{"formula": "cubic rhodium monogermanide", "sg": "#216", "xc": "LDA", "DOS near EF (about ±0.2 eV) [states/eV per atom]": 0.397, "mean magnitude of the group velocity on the Fermi surface [10⁵ m/s]": 8.268}
{"formula": "trigonal W₂Ru₇Ir", "sg": "#156", "xc": "PBEsol", "DOS near EF (about ±0.2 eV) [states/eV per atom]": 0.833}
{"formula": "hexagonal MgAu₂Ga", "sg": "#194", "case": "+1.5% equibiaxial strain in (112̄0), other strain components zero", "xc": "r2SCAN+rVV10", "DOS near EF (about ±0.2 eV) [states/eV per atom]": 0.210}
{"formula": "tetragonal WSb₂", "sg": "#140", "xc": "PBEsol", "DOS near EF (about ±0.2 eV) [states/eV per atom]": 0.659}
{"formula": "tetragonal Al₅N₃P₂", "sg": "#139", "xc": "HSE06", "DOS near EF (about ±0.2 eV) [states/eV per atom]": 0.080}
{"formula": "tetragonal TaPt₆Ga", "sg": "#123", "xc": "PBEsol", "DOS near EF (about ±0.2 eV) [states/eV per atom]": 0.211, "G_VRH [GPa]": 99.57, "Hill-averaged Young's modulus [GPa]": 265.1, "C11 [GPa]": 370.0, "C12 [GPa]": 212.8, "C13 [GPa]": 207.8}
{"formula": "monoclinic NbMoS₄", "sg": "#10", "xc": "r2SCAN+D3(BJ)", "DOS near EF (about ±0.2 eV) [states/eV per atom]": 0.551}
{"formula": "cubic perovskite PbVO₃", "xc": "SCAN", "DOS near EF (about ±0.2 eV) [states/eV per atom]": 0.313, "spin polarisation of the electronic states near the Fermi level [%]": 99.97, "largest atomic spin magnetic moment [μB]": 1.044}